First-principles data

- O_i point defect near the interface of a-HfO2 on a-In2O3, 2.3 Å into the amorphous In2O3 from interface 2, bonded to 1 In + 1 O at charge +2, bonded to 3 In at charge -2: HISS (remark: one site in one model; not converged with the cell's size; the same calculation in HSE06 missed its lab check) transition level above valence band of amorphous In2O3 (+2/+1) 1.55 eV, transition level above valence band of amorphous In2O3 (+1/0) 1.88 eV